Simulation summary

According to detailed balance with unit sticking on optB88-vdW//rev-vdW-DF2, CH₃CH(CH₃)OH on Mo(110) (remark: the same calculation in rev-vdW-DF2 missed its lab check on binding energies) has a log10 of the desorption rate constant in s⁻¹ (200 °C) of 5.9, a log10 of the desorption rate constant in s⁻¹ (300 °C) of 7.8 and a log10 of the desorption rate constant in s⁻¹ (400 °C) of 9.1.
According to rev-vdW-DF2//r²SCAN+rVV10, bis(ethylcyclopentadienyl)ruthenium adsorbed on native cobalt oxide, modelled as wurtzite CoO(0001) with 5.7 bridging OH/nm² (1.40 nm² of surface per supercell) (remark: not checked against measurements; this method nearly closes the oxide's gap) has a molecular adsorption energy (negative if bound) of -0.79 eV.
At the ωB97X-D3(BJ) level, gas-phase ligand exchange between SiH₃N(CH₃)₂ and AlI₃ to form SiH₂IN(CH₃)₂ and AlHI₂ shows a Si-I distance (new bond in the first product) of 2.45 Å, a Si-I Mayer bond order (new bond in the first product) of 1.09, a Hirshfeld charge on the Si in the first product of 0.32 e, a Al-H distance (new bond in the second product) of 1.57 Å, a Al-H Mayer bond order (new bond in the second product) of 0.96 and a Hirshfeld charge on the Al in the second product of 0.41 e.
According to r²SCAN-D4//ωB97X-D3(BJ), the gas-phase dissociative electron attachment e⁻ + InMe2(CH2SiMe3) → InMe2⁻ + CH2SiMe3 (remark: not checked against measurements) has a thermochemical threshold energy at 0 K of 1.33 eV.
At the harmonic transition-state theory on RPBE//rev-vdW-DF2 level, the reaction Ti(N(CH3)2)2(NH)Cl* → Ti(N(CH3)2)2Cl* + NH* on N/Ti-terminated TiN(100) shows a log10 of the forward rate constant in s⁻¹ (200 °C) of -13.5, a log10 of the forward rate constant in s⁻¹ (300 °C) of -8.7, a log10 of the forward rate constant in s⁻¹ (400 °C) of -5.4 and a log10 of the backward rate constant in s⁻¹ (300 °C, per site at unit coverages) of 4.6.
According to r²SCAN + defect scattering theory, Pt on the Si site in rhodium monosilicide (RhSi) in Pnma (remark: not checked against measurements; only the initial slope, as a whole at.% may add far less) has a residual resistivity in the dilute limit (averaged over directions) of 281 μΩ cm per at.%, a residual resistivity in the dilute limit (along a) of 622 μΩ cm per at.%, a residual resistivity in the dilute limit (along b) of 51.4 μΩ cm per at.% and a residual resistivity in the dilute limit (along c) of 169 μΩ cm per at.%.
At the ωB97M-V//ωB97X-D3(BJ) level, the gas-phase ligand exchange SiH2I2 + Zn(C2H5)2 → SiH2ICH2CH3 + Zn(C2H5)I (remark: not checked against measurements) shows a reaction enthalpy at 298 K of -119.9 kJ/mol, a Gibbs energy of reaction at 100 °C and 1 bar of -120.3 kJ/mol, a Gibbs energy of reaction at 200 °C and 1 bar of -120.6 kJ/mol, a Gibbs energy of reaction at 300 °C and 1 bar of -120.8 kJ/mol and a Gibbs energy of reaction at 400 °C and 1 bar of -121.1 kJ/mol.
According to RPBE//rev-vdW-DF2, cleavage of iodine from surface-bound Al(C₂H₅)I, with Al(C₂H₅) and I both staying adsorbed, on θ-CuAl₂(001) terminated by aluminum (remark: the saddle has no imaginary mode on a rigid slab) has an activation barrier from the adsorbed reactant of 0.23 eV.
At the PBE0-D3(BJ) on r²SCAN+rVV10 geometries level, the reaction Hf-O + HCl → Hf-Cl + H-O of one molecule with one Hf-O bond in HfSiO₄ (amorphous) (a single 1.95 Å bond, picked for its low product energy, between the attacked Hf (bound to 6 O) and the leaving O (bound to 2 Hf, bond angle 107°)) (remark: the same calculation in r2SCAN+rVV10 missed its lab check on reaction energies; a learned potential made the glass; other bonds change too; the search is unsure in glasses with a metal; the molecule splits at another bond first; the attacked bond doesn't fully break) shows a reaction energy (from the free gas and the empty glass, negative if favourable) of -1.44 eV.
At the r²SCAN+rVV10 with PBEsol's Born charges and ε∞ level, rutile TiO2 with 1 Er for Ti and 1 Ta for Ti in 8 formula units (lowest arrangement found, stress-free, space group Cm, the ideal rutile cell's axes a ≤ b, single domain at 0 K and fixed strain) (remark: this method missed its lab check; a very soft mode makes the permittivity uncertain along one axis; the cell is polar, so this may be a frozen ferroelectric's response; undoped rutile TiO2 comes out much too soft) shows a mean static permittivity of 180, a static permittivity along a of 218, a static permittivity along b of 218 and a static permittivity along c of 105.
At the rev-vdW-DF2 on r²SCAN+rVV10 geometries level, single Li atom on free-standing monolayer 1H-WSe₂ with a V_WSe3 vacancy complex (one W and three neighbouring Se, cut from the upper face) (remark: the same calculation in r2SCAN+rVV10 missed its lab check) shows a binding energy (at its deepest site, against the free atom, positive if bound) of 2.52 eV, an energy relative to the free atom (at the transition state for passing through) of -2.29 eV, an energy relative to an adatom on the pristine sheet (at its deepest site) of -1.49 eV and an energy relative to an adatom on the pristine sheet (at the transition state for passing through) of -1.26 eV.
At the PBE0-D3(BJ)//ωB97X-D3(BJ) level, the gas-phase dissociative ionization e⁻ + C2H3 → CH2 + CH⁺ + 2 e⁻ (parent molecule: vinyl radical) (remark: not checked against measurements) shows a thermochemical threshold energy at 0 K of 18.16 eV.
According to transition-state theory on r²SCAN+rVV10, the reaction [CH3O3S]* + Mo(CO)6 → [CH3O3S]Mo(CO)5* + CO at a full inhibitor layer of methanesulfonic acid (bound by MeSO3H → CH3SO3* + ½ H2; 6.1 per nm²) on clean (110) surface of tungsten (10 Pa gas pressure, 1.48 nm² cell) (remark: not checked against measurements; with estimated vibrations) has a log10 of the net rate per site in s⁻¹, ignoring competing reactions (150 °C) of -12.9, a log10 of the net rate per site in s⁻¹, ignoring competing reactions (250 °C) of -10.9 and a log10 of the net rate per site in s⁻¹, ignoring competing reactions (350 °C) of -9.5.
According to r²SCAN, Ti hopping between interstitial positions in ZB gallium monoarsenide (path: the lowest for long-range travel, charge +1) (remark: this method missed its lab check) has a lowest principal value of the saddle's elastic dipole less the ground state's orientation average (positive if it expands the crystal) of 2.7 eV, a middle principal value of the saddle's elastic dipole less the ground state's orientation average (positive if it expands the crystal) of 5.7 eV and a highest principal value of the saddle's elastic dipole less the ground state's orientation average (positive if it expands the crystal) of 7.8 eV.
According to ωB97M-V//ωB97X-D3(BJ), the gas-phase dissociation SiCl(OMe)⁺ → SiCl + OCH3⁺ (rearranged) (remark: not checked against measurements) has a dissociation energy at 0 K of 2.84 eV.
According to r²SCAN+rVV10, freestanding 1T-SnS₂ monolayer with one C adatom (remark: the same atoms are lower as another defect; not checked against measurements) has a formation energy when neutral (from graphite) of 4.46 eV.
According to rev-vdW-DF2//r²SCAN+rVV10, Si₂Cl₆ adsorbate on dimerized Si₀.₅Ge₀.₅(100), 2×1 reconstruction, every dimer atom carrying exactly one H (not dissociated, surface concentration 0.82E14 cm-2) (remark: not checked against measurements; one random arrangement of the alloy) has an adsorption energy (negative if bound) of -0.45 eV.
At the HSE06 level, an As atom (bonded to 2 Ga at 2.45 to 2.49 Å and 2 In at 2.63 to 2.64 Å; 2.9 Å into the In0.5Ga0.5As from the interface) in a stack of Al₂O₃/In₀.₅Ga₀.₅As(110) (remark: one small model of the interface; the alloy is an ordered stand-in) shows an intrinsic-atomic-orbital (IAO) charge of As (ground state) of -0.19 e.
At the PBE0-D3(BJ)//ωB97X-D3(BJ) level, the gas-phase dissociative ionization e⁻ + Li(dmae) → Li⁺ + dmae + 2 e⁻ (dmae: 2-dimethylaminoethoxo) (remark: not checked against measurements) shows a thermochemical threshold energy at 0 K of 9.49 eV.
At the optB88-vdW//rev-vdW-DF2 level, Al(N(CH₃)₂)2F* → Al(N(CH₃)₂)2* + F* on the Al/Co-terminated CoAl(110) surface (remark: the same calculation in rev-vdW-DF2 missed its lab check) shows an activation barrier from the adsorbed reactant of 1.02 eV and an energy of the transition state relative to the gas-phase reactant of -1.69 eV.
At the LDA level, AlN (wurtzite), Mg content 8.33% and Ti content 8.33% of cation sites ((0001) film, equibiaxial strain +2%, one SQS realization (Al₄₀Mg₄Ti₄N₄₈), single polarization domain) (remark: the same calculation in r2SCAN+rVV10 missed its lab check) shows a piezoelectric constant d33,f of a clamped film (along its normal) of 11.29 pm/V.
At the ωB97M-V//ωB97X-D3(BJ) level, the gas-phase dissociation LaCl3(SMe2)⁻ → LaCl2(SMe2)⁻ + Cl (remark: not checked against measurements; a ground state's spin is unsure) shows a dissociation energy at 0 K of 5.64 eV.
According to transition-state theory on rev-vdW-DF2//r²SCAN+rVV10, the reaction Bi (adatom) + Sb (top layer) → Bi (top layer) + Sb (adatom) (an adatom's exchange into the top layer) on clean GaSb(110) surface (slab model with a 1.58 nm² lateral cell) (remark: not checked against measurements) has a log10 of the rate constant of crossing the barrier in s⁻¹ (400 °C) of 6.4, a log10 of the rate constant of crossing the barrier in s⁻¹ (550 °C) of 7.5 and a log10 of the rate constant of crossing the barrier in s⁻¹ (700 °C) of 8.3.
At the PBE0-D3(BJ)/SMD//B3LYP-D4 level, aqueous-phase scission of the germanium–oxygen bond in GeCl₃-OGeH₃ (a molecular model for GeO₂) by H₃PO₄ (with 3 extra explicit water molecules and 1 M etchant, via an associative route) (remark: this method missed its lab check) shows a Gibbs energy of the product complex relative to the separated reactants (25 °C) of 27.6 kJ/mol.